Crystal  Symmetry  Case  Theory  Remark  Energy of substitution [eV]
ZrP  R3m, No. 160  substitutional Sb impurity at the P site (site 2 of 2), substitution level 1/14  OFR2  doubtful: it includes the strain energy of another functional's geometry  2.64
ScInGe$_2$O$_7$  C2, No. 5  substitutional Ca impurity at the Sc site, substitution level 1/4  SevenNet-l3i5 (machine-learned potential)  -  2.66
Sc3Cu4Si4  C2/m  Ge substituting for Si (3-fold site), 1 in 12  HSE06 hybrid DFT  -  0.02
Zr$_3$Ru$_4$Ga  R-3m, No. 166  substitutional Sn impurity at the Ga site, substitution level 1/4  r2SCAN+SOC  -  0.02
Co$_7$NiSiGe$_3$  Pm, No. 6  substitutional Ga impurity at the Ge site (site 3 of 3), substitution level 1/6  DFT-LDA  doubtful: it includes the strain energy of another functional's geometry  0.18
MgGa$_2$SnAs$_4$  I-42m, No. 121  substitutional Ge impurity at the Ga site, substitution level 1/8  AM05  doubtful: it includes the strain energy of another functional's geometry  1.08
Ca$_2$Ni$_{12}$P$_7$  P-6, No. 174  substitutional Sr impurity at the Ca site (15-fold site), substitution level 1/4  optB88-vdW  doubtful: it includes the strain energy of another functional's geometry  0.62
CoPt$_3$Ni$_2$Si$_6$  P4mm, No. 99  substitutional Al impurity at the Ni site (site 1 of 2), substitution level 1/8  HSE06 hybrid DFT  -  2.44
InAlBP$_3$  P3m1, No. 156  substitutional As impurity at the P site (next to 1 B), substitution level 1/27  SevenNet-l3i5 (machine-learned potential)  -  0.52
ScIrCoGa  F-43m, No. 216  substitutional Zr impurity at the Sc site, substitution level 1/8  r2SCAN+rVV10  -  -0.22
chalcopyrite ZnSnSb$_2$  -  substitutional Na impurity at the Zn site, substitution level 1/8  SOGGA11  doubtful: it includes the strain energy of another functional's geometry  1.13
GaAl$_3$PAs$_3$  Pmm2, No. 25  substitutional In impurity at the Ga site, substitution level 1/4  DFT-LDA  doubtful: it includes the strain energy of another functional's geometry  0.32
NiSi  Pmmn  Au substituting for Si, 1 in 16  OFR2  doubtful: it includes the strain energy of another functional's geometry  1.20
tetragonal Sc2Rh5CuB2  P4/mbm, #127  gallium dopant on a boron site, 1 in 8  rev-vdW-DF2  doubtful: it includes the strain energy of another functional's geometry  1.07
KAuC2  P4/mmm  Hg substituting for Au, 1 in 8  r2SCAN meta-GGA  doubtful  1.46
CaB$_2$C$_2$  I4/mcm, No. 140  substitutional In impurity at the Ca site, substitution level 1/8  DFT (PBEsol)  -  4.36
Mg$_5$Zn$_2$In  Fmmm, No. 69  substitutional Sn impurity at the In site, substitution level 1/4  r2SCAN meta-GGA  -  -0.05
Ti4Cu2O  Fd-3m  Li substituting for Cu, 1 in 8  DFT (PBEsol)  -  1.16
Hf$_2$S  P-3m1, No. 164  substitutional Zr impurity at the Hf site, substitution level 1/18  r2SCAN+SOC  doubtful: it includes the strain energy of another functional's geometry  -0.16
6R-TaSe$_2$  -  substitutional As impurity at the Se site (site 1 of 4), substitution level 1/16  SCAN+rVV10  -  1.07
Ca$_6$Mg$_5$Al  C2/m, No. 12  substitutional Sn impurity at the Mg site (site 1 of 3), substitution level 1/10  DFT-LDA  doubtful: it includes the strain energy of another functional's geometry  -1.59
cubic perovskite BaSnO$_3$  -  substitutional Er impurity at the Ba site, substitution level 1/8  PET-OMat-S (machine-learned potential)  -  -0.77
PuRh2  Fd-3m  Pd substituting for Rh, 1 in 16  DFT-LDA  -  0.01
monoclinic CsTlI4  P21/c, #14  chlorine dopant on an iodine site (3-fold site), 1 in 16  SCAN+rVV10  -  -0.43
HfGe$_2$SiO$_8$  C2/m, No. 12  substitutional Sn impurity at the Ge site, substitution level 1/4  LAK  doubtful: it includes the strain energy of another functional's geometry  0.14
Y$_2$Hf$_3$Zn$_2$  R3m, No. 160  substitutional Al impurity at the Zn site (next to 4 Hf, 4 Y and 3 Zn), substitution level 1/8  DFT (PBEsol)  -  -0.04
NbVMo$_2$B$_4$  Amm2, No. 38  substitutional Ga impurity at the B site (site 1 of 3), substitution level 1/12  MACE-MPA-0 (machine-learned potential)  -  2.73
delafossite PdCoO$_2$  R-3m, No. 166  substitutional Zr impurity at the Pd site, substitution level 1/7  DFT (PBEsol)  -  -3.36
RhIn5  Pmma  Tl substituting for In (site 2 of 4), 1 in 20  PET-OMat-S (machine-learned potential)  -  0.11
3R-AgInO$_2$  -  substitutional Rh impurity at the In site, substitution level 1/7  PET-OMat-S+D3(BJ) (machine-learned potential)  -  2.26
Zn$_2$SiO$_4$-II  -  substitutional As impurity at the Si site, substitution level 1/6  PET-OMat-S+D3(BJ) (machine-learned potential)  -  5.74
HfTa$_2$Nb$_3$C$_6$  P3m1, No. 156  substitutional N impurity at the C site (site 5 of 6), substitution level 1/24  BEEF-vdW  doubtful: it includes the strain energy of another functional's geometry  -0.80